Calculated properties

Ta_2 supported on CH3-passivated Si(111), every top-layer Si atom capped by a single CH3 (most stable structure located, not reacted with the substrate) was studied in r2SCAN+rVV10 (remark: this method missed its lab check; rests on an intact structure that is metastable against reacting with the surface; a lower structure may have been missed), where its energy per atom relative to the bulk metal equals 5.83 eV and its binding energy per atom against free atoms (positive if bound) equals 2.48 eV.